DFT results

ThIr2Ge2 (P4/nmm), neutral Ir vacancy (5-fold site), 40-atom cell by DFT-PBEsol -> density of states within about 0.4 eV of the Fermi level 0.507 states/eV per atom
MgIrZn2O6 (R3), neutral H interstitial defect, simulation box of 40 atoms by MS-PBEl -> density of states within about 0.4 eV of the Fermi level 0.528 states/eV per atom
In5GaN4As2 (P1), Sn incorporated on the As sublattice (next to 1 Ga and 3 In), 1 out of 4 by HSE12 -> density of states within about 0.4 eV of the Fermi level 0.042 states/eV per atom
Sr2Pd4GeAs3 (P-4m2), neutral As vacancy (4-fold site), simulation box of 30 atoms by DFT-HSE06 -> density of states within about 0.4 eV of the Fermi level 0.417 states/eV per atom
NbRuGe (P-6m2), neutral Ru vacancy, 36-atom cell by DFT-HSE06 -> density of states within about 0.4 eV of the Fermi level 0.425 states/eV per atom
SrRhCoSi2 (I-4m2), neutral Rh on the Co site, simulation box of 25 atoms by r2SCAN+rVV10 -> density of states within about 0.4 eV of the Fermi level 0.360 states/eV per atom
CaYPd5Si2 (P4/mmm), neutral Si vacancy, simulation box of 36 atoms by DFT-HSE06 -> density of states within about 0.4 eV of the Fermi level 0.361 states/eV per atom
ZrIn2Ga (P4/mmm), Nb incorporated on the Zr sublattice, 1 out of 8 by AM05 -> density of states within about 0.4 eV of the Fermi level 0.443 states/eV per atom
InYZn (P-62m) by OFR2 -> density of states within about 0.4 eV of the Fermi level 0.429 states/eV per atom
A15 Mo3Ge, Sb incorporated on the Ge sublattice, 1 out of 8 by DFT-PBEsol -> density of states within about 0.4 eV of the Fermi level 0.513 states/eV per atom
RhPt2Zn (Cmmm), neutral Zn vacancy, 32-atom cell by r2SCAN+SOC -> density of states within about 0.4 eV of the Fermi level 0.759 states/eV per atom
A15 Ta3Sn, Bi incorporated on the Sn sublattice, with 12.5% bismuth by HISS -> density of states within about 0.4 eV of the Fermi level 0.669 states/eV per atom
ZrRh2Cu (Fm-3m), neutral Zr on the Cu site, simulation box of 32 atoms by WC -> density of states within about 0.4 eV of the Fermi level 0.487 states/eV per atom
V2W2CN3 (Fmm2), O substituting for N (next to 4 V and 2 W), 1 in 9 by DFT-r2SCAN -> density of states within about 0.4 eV of the Fermi level 0.395 states/eV per atom
Ta2Si (I4/mcm), Li incorporated on the Si sublattice, 1 out of 8 by DFT-PBEsol -> density of states within about 0.4 eV of the Fermi level 0.604 states/eV per atom
L12-ordered Au3Cu, Fe incorporated on the Cu sublattice, 1 out of 8 by DFT-PBEsol -> density of states within about 0.4 eV of the Fermi level 0.398 states/eV per atom, spin polarisation near the Fermi level -25.20 %, net spin moment of the cell 3.143 μB, largest spin moment on one atom 3.143 μB